HISS predicts that interstitial H in amorphous In-Ge oxide (In:Ge = 5:1) (mean over samples) (remark: a learned potential made the glass; the activation energy is too high, to judge by measurements on In-Ga-Zn oxides) has a migration energy for long-range transport measured from the global-minimum site, charge state +1 of 1.27 eV.

r2SCAN gives interstitial H in non-crystalline In-Hf oxide of metal ratio In:Hf = 5:1 (N = 155 atoms, sample 2) (remark: a learned potential made the glass; the activation energy is too high, to judge by measurements on In-Ga-Zn oxides) a migration energy for long-range transport measured from the global-minimum site, charge state +1 of 1.18 eV.

r2SCAN gives interstitial hydrogen in amorphous SnO<sub>2</sub> (N = 156 atoms, sample 5) (remark: a learned potential made the glass; the activation energy is too high, to judge by measurements on In-Ga-Zn oxides) a migration energy for long-range transport measured from the global-minimum site, charge state +1 of 1.09 eV.

HSE06 (relaxed in HSE06) predicts that oxygen vacancy in amorphous In<sub>2</sub>O<sub>3</sub> (N = 180 atoms, sample 2) (remark: a learned potential made the glass; not checked against measurements; corrected for the glass's own relaxation) has a migration energy for long-range transport measured from the global-minimum site, charge state +2 of 1.31 eV.

HSE06 predicts that interstitial H in amorphous In-Si-Zn oxide (In:Si:Zn = 3:1:2) (145-atom sample no. 6) (remark: a learned potential made the glass; the activation energy is too high, to judge by measurements on In-Ga-Zn oxides) has a migration energy for long-range transport measured from the global-minimum site, charge state +1 of 1.15 eV.

HSE06 predicts that interstitial H in amorphous In-Ga-Mg oxide (In:Ga:Mg = 1:1:1) (154-atom sample no. 4) (remark: a learned potential made the glass; the activation energy is too high, to judge by measurements on In-Ga-Zn oxides) has a migration energy for long-range transport measured from the global-minimum site, charge state +1 of 1.45 eV.